Calculated properties

| Formula | Symmetry | Case | measured | Method | Surface formation energy [J m-2] |
|---|---|---|---|---|---|
| Ca3SnS4 | P4/mmm | (110) facet, terminated by Ca3SnS4 over Ca3SnS4 | - | DFT-r2SCAN | 0.39 |
| YPd2Si2 | I4/mmm | (001) facet, terminated by a half-occupied layer of Y over Si | - | DFT-r2SCAN | 1.85 |
| NiPt3 | P6_3/mmc | (0001) facet, terminated by NiPt3 over NiPt3 | - | DFT-r2SCAN | 1.58 |
| C15 LaIr2 | - | (110) facet, terminated by a half-occupied layer of Ir over LaIr | - | DFT-r2SCAN | 1.85 |
| PtPS4 | P-1 | (01-1) surface, ending in S over S and 2 S | - | r²SCAN+rVV10 | 0.13 |
| AgMnPO4 | P-1 | (011) surface, ending in 2 O over 2 O and Ag2MnP2 | - | r²SCAN+U | 0.61 |
| LaPt3Al2 | P6/mmm | (10-10) surface, ending in half a plane of LaPt over Al | - | DFT-r2SCAN | 1.67 |
| Sr2NbN3 | C2/c | (010) facet, terminated by 2 Sr over 2 N | - | DFT-r2SCAN | 0.78 |
| Pr5Sn3 | P6_3/mcm | (10-11) facet, terminated by Sn over a half-occupied layer of Pr and Pr | - | DFT-r2SCAN | 1.00 |
| LaRu2Ge2 | I4/mmm | (101) facet, terminated by a half-occupied layer of La over Ru | - | DFT-r2SCAN | 1.93 |
| MnP-type WP | Pnma | (001) facet, terminated by P over W | - | DFT-r2SCAN | 2.31 |
| Co2(SeO3)F2 | Pnma | (010) surface, ending in F over Co | - | r²SCAN+U | 0.79 |
| PbS | Cmcm | (131) surface, ending in Pb over S | - | r²SCAN+rVV10 | 0.41 |
| BiGeTe3 | P-31m | (11-26) surface, ending in 1.5 Te (out of BiGeTe3) over Ge0.5Te1.5 (out of BiGeTe3), BiGe0.5Te1.5 (out of BiGeTe3), BiGeTe1.5 (out of BiGeTe3) and BiGeTe3 | - | r²SCAN+rVV10 | 0.29 |
| Cu3PSe4 | I-42m | (001) surface, ending in half a plane of Cu over 2 Se | - | DFT-r2SCAN | 0.40 |
| SrCu4S3 | Cmcm | (010) facet, terminated by Sr over 2 S | - | DFT-r2SCAN | 0.44 |
| CaAu | Cmcm | (110) facet, terminated by Au over Ca | - | DFT-r2SCAN | 0.86 |
| rock salt ZnSe | - | (110) facet, terminated by ZnSe over ZnSe | ZnSe (F-43m): surface energy 0.6 J/m² ((110) face, fracture energy, fracture experiments) | DFT-r2SCAN | 0.50 |
| ScAuAl4Ge2 | R-3m | (0001) facet, terminated by a half-occupied layer of Sc over Ge | - | DFT-r2SCAN | 1.23 |
| Mg2OSe | Pmmn | (001) surface, ending in MgSe over O | - | DFT-r2SCAN | 0.47 |
| Mg3Pd4In | I4/mmm | (101) facet, terminated by a half-occupied layer of Mg over Pd, Mg, Pd and In | - | DFT-r2SCAN | 1.31 |
| NiAs-type IrSb | - | (10-11) facet, terminated by a half-occupied layer of Ir over Sb | - | DFT-r2SCAN | 1.06 |
| huntite-type LaFe3(BO3)4 | - | (01-12) facet, terminated by a half-occupied layer of O over FeB, a half-occupied layer of O and O | - | r²SCAN+U | 1.02 |
| BaB2S4 | Cc | (010) facet, terminated by S over Ba | - | DFT-r2SCAN | 0.21 |